SiH2I2 on fluorinated cubic bixbyite In2O3(111) with F_br at 3.4 nm⁻², molecular adsorption, coverage 0.56 nm⁻²
functional: r²SCAN+rVV10
remark: partly dissociated, with a bond stretched by over 18%; at best metastable, as a reacted form is lower in r2SCAN+rVV10; a bond of the surface opens
deformation energy of the surface: 2.29 eV
deformation energy of the adsorbate: 2.25 eV
interaction energy of the deformed adsorbate and surface: -6.45 eV
nonlocal dispersion term of the adsorption energy: -0.51 eV
zero-point energy change on adsorption: 0.04 eV
highest harmonic wavenumber of the adsorbate: 2315 cm-1

GaN(10-10) with one OH on each top Ga and one H on each top N, with adsorbed PH3, molecular adsorption, coverage 1.01 nm⁻²
functional: r²SCAN+rVV10
deformation energy of the surface: 0.02 eV
deformation energy of the adsorbate: 0.00 eV
interaction energy of the deformed adsorbate and surface: -0.37 eV
nonlocal dispersion term of the adsorption energy: -0.16 eV
zero-point energy change on adsorption: 0.05 eV
highest harmonic wavenumber of the adsorbate: 2415 cm-1